hydrogen-covered germanium (111) surface, reaction GeCl2(g) + H* → GeHCl2* (insertion in a surface bond) at a surface Ge atom, in-plane supercell area 1.25 nm²
functional: r²SCAN+rVV10
transition-state interatomic distance of the Ge–Ge bond made in the reaction: 2.55 angstrom
R(Ge-H) in the transition-state geometry, new bond: 1.71 angstrom
TS bond length of the Ge–H bond that is cleaved: 2.01 angstrom
lower limit of the transition-state imaginary frequency: 258 cm^-1